Within r2SCAN with a full core hole, an O atom (neighbours In at 2.06 Å (which has 5 O), In at 2.06 Å (5 O), In at 2.10 Å (5 O); 3.3 Å from the defect) at an O vacancy (charge 0; the missing O was bonded to 2 In and 1 Ga; nearest metals Ga at 1.6 Å, In at 1.7 Å, In at 2.5 Å, In at 3.5 Å and In at 3.5 Å) in amorphous InGaZnO4 (cooled at 270 K/ps) (1 eV broadening, energy scale calibrated to ZnO's measured peak) (remark: not checked against measurements; a learned potential made the glass) is found to have an O K-edge σ_abs at peak 1 of 3 of 0.85 Mb, an O K-edge XAS intensity at the top of peak 2 of 3 (as a cross section) of 0.71 Mb and a photoabsorption cross-section σ at the 3rd of 3 O K-edge peaks of 0.45 Mb.